First-principles data

* α-gallium mononitride, Fe-for-Ga substitution next to a Zn-for-Ga substitution (FeGa–ZnGa), in its lowest form at each charge: DFT-HSE06 (remark: not checked against measurements) relaxation volume in charge state 0 1.9 Å^3, formation energy sensitivity to equibiaxial tensile strain in the (001) plane for the defect with charge 0, ∂E_form/∂ε -9 meV/%, minimum ∂E_form/∂ε over orientations, uniaxial tension along [100] with lateral relaxation, charge state 0 -23 meV/%, highest slope of formation energy vs. tensile strain among defect orientations, uniaxial stress along [100], charge 0 35 meV/%
* α-aluminum(III) oxide [R-3c, no. 167], C-for-Al substitution next to a Ge-for-Al substitution (CAl–GeAl), in its lowest form at each charge: DFT-r2SCAN (remark: not checked against measurements) relaxation volume in charge state 0 1.5 Å^3, formation energy sensitivity to equibiaxial tensile strain in the (001) plane for the defect with charge 0, ∂E_form/∂ε 21 meV/%, strain coefficient of the formation energy for uniaxial stress along [100], tension positive, charge state q = 0 7 meV/%